First-principles data

monoclinic VNbO4 [C2/c, No. 15], (110) surface plane, 8.8-Å-thick slab by HSE12 → electron affinity 3.5 eV
tetragonal MgTl2SiSe4 [I-42m, No. 121], (100) surface plane, 11.9-Å-thick slab by LAK → electron affinity 4.8 eV
Li2CaAg2P2 [R-3m], (10-11) surface, 3.6 Å film by GGA-PBEsol → surface energy 1.2 J/m²
orthorhombic Ti3FeN [Cmcm, No. 63], (110) surface plane, 8.6-Å-thick slab by r²SCAN → work function 3.0 eV
monoclinic Zr3S3Se2Te [Cm, No. 8], 2D form, 2 ML by HSE06+D3 → cleavage energy 0.2 J/m²
tetragonal Pt [I4/mmm, No. 139], Rh_Pt, on 1 of 32 sublattice sites by r2SCAN+SOC → density of states within about 0.4 eV of the Fermi level 1.036 states/eV per atom
tetragonal AgCuZnGeTe4 [I-4, No. 82], Cd_Zn, on 1 of 5 sublattice sites by r²SCAN → density of states within about 0.4 eV of the Fermi level 0.136 states/eV per atom
triclinic CdSnGePAs [P1, No. 1] by r²SCAN → density of states within about 0.4 eV of the Fermi level 0.078 states/eV per atom
monoclinic Ca3Ir2B [C2/c, No. 15], (100) surface plane, 4.5-Å-thick slab by r²SCAN → surface energy 1.0 J/m²
orthorhombic Sr3PdP4 [Immm, No. 71], (100) surface plane, 11.5-Å-thick slab by r2SCAN+SOC → density of states within about 0.2 eV of the Fermi level 0.500 states/eV per atom
tetragonal Rh2CoSb, (100) surface plane, 3.9-Å-thick slab by PBEsol+SOC → density of states within about 0.2 eV of the Fermi level 1.539 states/eV per atom, largest spin moment on one atom 1.823 μB, largest orbital moment on one atom, in size 0.101 μB
Ba2SrSnO [P4/mmm] by r²SCAN → shear modulus (Hill average) 30.07 GPa, Young's modulus (Hill average) 72.96 GPa, Poisson's ratio (Hill average) 0.213, longitudinal speed of sound in a polycrystal 3.938 km/s, transverse speed of sound in a polycrystal 2.378 km/s, elastic Debye temperature 249.0 K
orthorhombic YSc6N7 [Immm, No. 71], C_N (site 2 of 4), with 14.3% carbon by GGA-PBEsol → density of states within about 0.4 eV of the Fermi level 0.142 states/eV per atom
triclinic CaNbO4 [P-1, No. 2], (110) surface plane, 7.5-Å-thick slab by r²SCAN → ionization potential 6.1 eV
Ta2W2MoS10, 2D form by GGA-PBEsol → ionization potential 5.9 eV
rhombohedral Pb2STe [R3m, No. 160], (11-20) surface plane, 8.5-Å-thick slab by HISS (remark: doubtful: it includes the strain energy of another functional's geometry) → surface energy 0.2 J/m²